{"compound": "N₂H₄ adsorption complex on clean Rh(111)", "system": "1.01 intact molecules per nm²", "method": "vdW-DF2", "shortest N(adsorbate)-Rh(surface) bond length [angstrom]": 2.25}